Computed values

According to HSE06@PBE, orthorhombic CsRbAl2BrCl5 [No. 44] has a calculated electronic band gap of 2.36 eV. At the SCAN level, orthorhombic InGaAsP [No. 25] (remark: doubtful: it includes the strain energy of another functional's geometry) shows a heat of formation of -0.34 eV/atom.